{"formula": "bare monoclinic HfO2(-111)", "case": "reaction AlMe3 → AlMe2* + Me* (dissociative adsorption), A_cell = 1.31 nm²", "xc": "transition-state theory on rev-vdW-DF2//r2SCAN+rVV10", "remark": "r2SCAN+rVV10 missed its lab check on barriers", "log10 of the rate constant (s⁻¹) for reaction from the adsorbed state at 100 °C": 5.8, "log10 of the rate constant (s⁻¹) for reaction from the adsorbed state at 200 °C": 7.3, "log10 of the rate constant (s⁻¹) for reaction from the adsorbed state at 300 °C": 8.3, "log10 of the rate constant (s⁻¹) for reaction from the adsorbed state at 400 °C": 9.0}
{"formula": "O⁺ fragment ion production via e⁻ + RhOCl2 → RhCl2 + O⁺ + 2e⁻ in the gas phase", "xc": "r2SCAN-D4//ωB97X-D3(BJ)", "remark": "not checked against measurements", "0 K thermochemical threshold energy [eV]": 17.74}
{"formula": "Si(111) with a monolayer of hydrogen (one H bound to each top Si)", "case": "reaction Si-H* + BCl3 → Si-BCl2* + HCl (ligand exchange on a hydrogen-ended surface), A_cell = 1.15 nm²", "xc": "transition-state theory on HSE06-D3(BJ)//r2SCAN+rVV10 with a CCSD(T) cluster correction", "remark": "not checked against measurements", "log10(r/s⁻¹) per free site from the gas at 1 Torr and 100 °C": -19.1, "log10(r/s⁻¹) per free site from the gas at 1 Torr and 200 °C": -14.6, "log10(r/s⁻¹) per free site from the gas at 1 Torr and 300 °C": -11.7, "log10(r/s⁻¹) per free site from the gas at 1 Torr and 400 °C": -9.6, "log10 of the rate constant (s⁻¹) for reaction from the adsorbed state at 100 °C": -11.9, "log10 of the rate constant (s⁻¹) for reaction from the adsorbed state at 200 °C": -6.8}
{"formula": "alpha-quartz SiO2", "sg": "P3221", "case": "C on Si's site next to N on O's site, charge 0, C1 symmetry, local vibrational mode: the 4th highest of 4, in a phonon gap", "xc": "DFT-r2SCAN", "remark": "its lab check passed, but had no case like this; may lie within the host's longitudinal optical band", "vibrational frequency in the harmonic approximation [1/cm]": 887}
{"formula": "short-circuited TaN(111)/Zn0.67Mg0.33O(0001)/TaN(111) capacitor with a wurtzite film and N-terminated electrodes", "case": "8 cation layers, ordered alloy whose minority cations form zigzag chains, rocksalt TaN pseudomorphic to the film, single ferroelectric domain, abrupt junctions", "xc": "r2SCAN+rVV10", "remark": "not checked against measurements; an electrode reconstructed", "relative change in out-of-plane lattice spacing from bulk to film center at the same in-plane lattice [%]": 0.1}
{"formula": "clean Cu(111)", "case": "tetrakis(dimethylamido)zirconium adsorbed on a full inhibitor layer of butanethiol (bound by BuSH → C4H9S* + ½ H2; 6.1 per nm²), less one molecule per cell,, in-plane cell area 1.48 nm²", "xc": "r2SCAN+rVV10", "minimum molecule–inhibitor H–H distance [Å]": 2.02, "Δz of the precursor's Zr from the undisturbed layer's top heavy atom, positive above it [Å]": 2.3, "q_Bader of the adsorbed molecule [e]": 0.02}
{"formula": "amorphous In-Ga oxide (In:Ga = 1:5)", "case": "O atom (bonded to 2 In and 2 Ga; 2.50 Å from the defect) at an O vacancy holding one H (charge +1; as H on metal; the missing O was bonded to 1 In and 3 Ga; nearest metals Ga at 2.0 Å, In at 2.3 Å, Ga at 2.4 Å, Ga at 2.9 Å and In at 3.6 Å)", "xc": "LAK on r2SCAN geometries", "remark": "such values missed their lab check; a learned potential made the glass", "¹⁷O C_Q [MHz]": -2.54}
{"formula": "a 3-atom Mo cluster on bare AlN(10-10)", "case": "unreacted with the surface", "xc": "DFT-PBEsol", "remark": "the same calculation in r2SCAN+rVV10 missed its lab check", "energy of the heaped or upright form less the flat-lying form [eV]": 1.22}
{"formula": "hydroxylated monoclinic ZrO2(-111), with 4.5 bridging OH per nm²", "case": "reaction (O)2Zr(C5H5)(NMe2)* + H2O → (O)2Zr(C5H5)(OH)* + HNMe2 (co-reactant's ligand exchange; following O-H* + ZrCp(NMe2)3 → O-Zr(C5H5)(NMe2)2* + HNMe2 and then O-H* + O-Zr(C5H5)(NMe2)2* → (O)2Zr(C5H5)(NMe2)* + HNMe2; the grafted Zr is bonded to three O of the surface), 1.33 nm² cell", "xc": "transition-state theory on RPBE//r2SCAN+rVV10", "remark": "r2SCAN+rVV10 missed its lab check on barriers", "log10(rate/s⁻¹) per free site from the gas at 1 Torr, 200 °C": 1.7, "log10(rate/s⁻¹) per free site from the gas at 1 Torr, 300 °C": 1.8, "log10(rate/s⁻¹) per free site from the gas at 1 Torr, 400 °C": 1.9, "log10 of the rate constant in s⁻¹ from the adsorbed state at 100 °C": 7.2, "log10 of the rate constant in s⁻¹ from the adsorbed state at 200 °C": 8.5, "log10 of the rate constant in s⁻¹ from the adsorbed state at 300 °C": 9.4}
{"formula": "reaction Cu(acac)2* → Cu(acac)* + acac* on Al-terminated θ-CuAl2(001) precovered with 1.1 acac per nm²", "case": "1.83 nm² cell, acac: acetylacetonate", "xc": "RPBE//rev-vdW-DF2", "remark": "the barrier may be far too high, as the path may not begin at the reactant's lowest pose; the surface itself rearranges", "transition-state energy relative to the gas-phase reactant [eV]": -0.99}
{"formula": "gaseous Si(OH)2⁺", "case": "doublet, cation of: dihydroxosilicon", "xc": "ωB97X-D3(BJ)", "zero-point energy [eV]": 0.753, "smallest harmonic wavenumber [1/cm]": 310, "highest harmonic vibrational frequency [1/cm]": 3834}
{"formula": "near-interface Si dangling bond with three N back-bonds at Si3N4 on both polar faces of GaN", "case": "1.0 Å into the amorphous Si3N4 from interface 2, the N face, (000-1), of GaN against Si3N4, total charge 0, reaction: Si-H + NH3 → Si-NH2 + H2", "xc": "r2SCAN+rVV10", "remark": "one path at one site in one model; not checked against measurements", "forward barrier height [eV]": 2.01, "back-reaction barrier, Eb,rev [eV]": 1.18, "energy change of the reaction (products minus reactants) [eV]": 0.83}